Within DFT-r2SCAN, an O atom (bonded to 1 In and 3 Zn; 2.85 Å from the defect) at interstitial H (charge -1; as a hydroxyl; nearest metals Zn at 2.4 Å, Zn at 2.5 Å, Ga at 2.5 Å, Zn at 2.9 Å and Zn at 3.1 Å) in melt-quenched amorphous InGaZnO4 (quench rate 270 K/ps) (remark: not checked against measurements; a learned potential made the glass; metals trap two of the electrons, and in HSE06 such forms are almost never as stable as charge +1; without the cell's charged background, about 0.2 eV higher per unit of positive charge; with the core hole its sign may differ) is found to have an initial-state contribution to the O 1s binding energy shift from the average over O atoms in the defect-free film of 0.48 eV and an initial-state contribution to the O 1s binding energy shift, referenced to the same atom with no defect present of 0.07 eV.